Task: estimate the DFT-PBEsol result for TiGeO4 (space group Cmmm).
Answer: lowest optical-branch frequency at the BZ center (negative for an imaginary mode) 111.1 cm-1

Task: estimate the DFT-PBE result for CoPt2Si6 (space group I4/mmm).
Answer: lowest optical-branch frequency at the BZ center (negative for an imaginary mode) 80.44 cm-1

Q: What does DFT-r2SCAN give for CaCd2As2 (space group P-3m1)?
A: The lowest optical-branch frequency at the BZ center (negative for an imaginary mode) is 65.29 cm-1.

Q: What does DFT-PBEsol give for Cd2HgS3 (space group I-4m2)?
A: The lowest optical-branch frequency at the BZ center (negative for an imaginary mode) is 32.39 cm-1.

Q: What does SevenNet-l3i5 (machine-learned potential) give for Sn2GeSi5 (space group Pm)?
A: The lowest optical-branch frequency at the BZ center (negative for an imaginary mode) is 63.80 cm-1.

Q: What does DFT-PBEsol give for MgZnO2 (space group Pm) (shear strain of +2.25% between the [001] and [010] directions)?
A: The lowest optical-branch frequency at the BZ center (negative for an imaginary mode) is 80.87 cm-1, the orientationally averaged electronic relative permittivity ε_r,∞ is 3.877 and the long-wavelength index of refraction (isotropic average) is 1.969.

Q: What does PET-MAD-S 1.6 (machine-learned potential) give for W2Ta (space group Fmmm)?
A: The lowest optical-branch frequency at the BZ center (negative for an imaginary mode) is 104.2 cm-1.

Task: estimate the DFT-PBEsol result for PtCuAl (space group P3m1) (9 GPa).
Answer: lowest optical-branch frequency at the BZ center (negative for an imaginary mode) 94.36 cm-1

Task: estimate the SevenNet-l3i5 (machine-learned potential) result for RbLaHf2O6 (space group P4/mmm).
Answer: lowest optical-branch frequency at the BZ center (negative for an imaginary mode) -80.55 cm-1

Q: What does r2SCAN+rVV10 give for tantalum diselenide (space group P6_3/mmc) (+1.5% biaxial strain parallel to (0001))?
A: The lowest optical-branch frequency at the BZ center (negative for an imaginary mode) is 17.28 cm-1.

Task: estimate the DFT-r2SCAN result for GaAlAsSb (space group P3m1) (uniaxial strain ∥ [0001]: +1.6%).
Answer: lowest optical-branch frequency at the BZ center (negative for an imaginary mode) 59.43 cm-1

Task: estimate the PBE+D3 result for SnSiO4 (space group Cmmm) (+3% equibiaxial strain in (001), other strain components zero).
Answer: lowest optical-branch frequency at the BZ center (negative for an imaginary mode) 143.9 cm-1

Task: estimate the DFT-r2SCAN result for NaBeSb (space group P6_3/mmc) (-1.6% biaxial strain parallel to (0001)).
Answer: lowest optical-branch frequency at the BZ center (negative for an imaginary mode) 50.27 cm-1

Q: What does PET-MAD-S 1.6 (machine-learned potential) give for TaMo (space group Cmmm) (shear strain of +2.4% between the [100] and [010] directions)?
A: The lowest optical-branch frequency at the BZ center (negative for an imaginary mode) is 143.1 cm-1.

Q: What does DFT (LDA) give for PbI4 (space group P-43m)?
A: The lowest optical-branch frequency at the BZ center (negative for an imaginary mode) is 26.57 cm-1.

Task: estimate the DFT-r2SCAN result for LiScS2 (space group R-3m) (-2% biaxial strain in the (0001) plane).
Answer: lowest optical-branch frequency at the BZ center (negative for an imaginary mode) 192.7 cm-1